DFT results

[r2SCAN] N on Si's site near the interface of pseudomorphic Si0.75Ge0.25 on Si(001), at a depth of 7.9 Å in the Si0.75Ge0.25 from interface 1 (remark: one site in one model; the same calculation in HSE06 missed its lab check): 0/-1 CTL relative to the Si0.75Ge0.25 VBM = 0.35 eV
[HISS] C on Si's site with added H near the interface of SiO2 on Si0.75Ge0.25(001) strained to Si, at a depth of 3.5 Å in the Si0.75Ge0.25 from interface 1 (remark: one site in one model; the same calculation in HSE06 missed its lab check): +1/0 CTL relative to the Si0.75Ge0.25 VBM = 0.02 eV, 0/-1 CTL relative to the Si0.75Ge0.25 VBM = 0.92 eV